Calculated properties

When SiC (carborundum) (space group #216) (fully relaxed (111)[1-10] shear deformation) is calculated with GGA-PBEsol (remark: not checked against measurements), the shear strain (engineering) at peak stress is 35 %.
We ran scalar-relativistic r2SCAN on an isolated pair of neutral Ne and Ni atoms (lowest electronic state found, classical scattering by the repulsive part of the potential, Ne striking Ni at rest, by laboratory energy) (remark: not checked against measurements) and found that its nuclear stopping cross-section Sn(E) at E = 134 eV is 128 eV Å², its nuclear stopping cross-section Sn(E) at E = 403 eV is 218 eV Å², its nuclear stopping cross-section Sn(E) at E = 1344 eV is 347 eV Å² and its nuclear stopping cross-section Sn(E) at E = 4031 eV is 484 eV Å².